Simulation summary

## NiAl [Pm-3m], interstitial I, I takes a site of Al and pushes that atom out, under 1 bar of I2, if no compound forms
DFT-r2SCAN results
remark: not checked against measurements; the lowest interstitial has a host atom off its site, which may take a high barrier to reach; the small cell strains the interstitial, raising its energy
log10 of the equilibrium concentration of dissolved I in atoms per host atom at 100 °C: -138.8
log10 of the equilibrium concentration of dissolved I in atoms per host atom at 400 °C: -78.4
log10 of the equilibrium concentration of dissolved I in atoms per host atom at 800 °C: -50.2